crystal & symmetry & case & method & remark & formation energy E_f [eV] \\
\hline
InPY₂ & R3̄m & neutral antisite Y on the In sublattice, 28-atom cell, from the pure elements & vdW-DF3-opt1 & doubtful: it includes the strain energy of another functional's geometry & 1.72 \\
In6AlSb7 & Imm2 & neutral Al interstitial, 28-atom cell, from the pure elements & DFT (r2SCAN) & doubtful & 2.37 \\